formula, case, theory, average distance between the defect P atom and 3 neighboring O atoms [Å], minimum F-Zr bond distance at the defect site [Å]
zircon (ZrSiO4), "P(Si)–F(O), charge state 0, Cs symmetry", PBEsol at r²SCAN's lattice, 1.595, 2.076